Simulation summary

## Bi<sub>2</sub>AuF<sub>12</sub> [P-1]
r2SCAN+rVV10 results
elastic constant (C24): 2.0 GPa
elastic constant (C25): -1.7 GPa
elastic constant (C26): -4.5 GPa
elastic constant (C34): 1.3 GPa
elastic constant (C35): -2.4 GPa
elastic constant (C36): -3.6 GPa

## Hf<sub>2</sub>AuZn<sub>6</sub> [P-3m1]
DFT-r2SCAN results
elastic constant (C11): 179 GPa
elastic constant (C12): 81.6 GPa
elastic constant (C13): 104 GPa
elastic constant (C33): 127 GPa
elastic constant (C44): 27.6 GPa
elastic constant (C14): 16.4 GPa

## ordered CuSb<sub>0.5</sub>As<sub>0.5</sub> [Amm2]
DFT-r2SCAN results
elastic constant (C11): 138 GPa
elastic constant (C12): 85.0 GPa
elastic constant (C13): 37.1 GPa
elastic constant (C22): 99.0 GPa
elastic constant (C23): 64.2 GPa
elastic constant (C33): 94.9 GPa

## O1-CoO<sub>2</sub>
r2SCAN+U+rVV10 results
elastic constant (C11): 337 GPa
elastic constant (C12): 109 GPa
elastic constant (C13): 18.3 GPa
elastic constant (C33): 47.2 GPa
elastic constant (C44): 11.7 GPa
elastic constant (C14): -5.9 GPa

## Cu<sub>6</sub>AuZn<sub>5</sub> [Immm]
DFT-r2SCAN results
elastic constant (C11): 200 GPa
elastic constant (C12): 138 GPa
elastic constant (C13): 83.1 GPa
elastic constant (C22): 143 GPa
elastic constant (C23): 136 GPa
elastic constant (C33): 199 GPa

## CaLa<sub>2</sub>Si<sub>6</sub> [P6/mmm]
DFT-r2SCAN results
elastic constant (C11): 95.5 GPa
elastic constant (C12): 95.1 GPa
elastic constant (C13): 42.4 GPa
elastic constant (C33): 121 GPa
elastic constant (C44): 57.2 GPa

## CsH2F3 [P212121]
DFT-r2SCAN results
elastic constant (C11): 27.9 GPa
elastic constant (C12): 12.7 GPa
elastic constant (C13): 13.4 GPa
elastic constant (C22): 15.4 GPa
elastic constant (C23): 4.6 GPa
elastic constant (C33): 13.1 GPa

## Ni<sub>3</sub>Cu<sub>2</sub> [R-3m]
DFT-r2SCAN results
elastic constant (C11): 331 GPa
elastic constant (C12): 124 GPa
elastic constant (C13): 122 GPa
elastic constant (C33): 347 GPa
elastic constant (C44): 66.6 GPa
elastic constant (C14): -35.2 GPa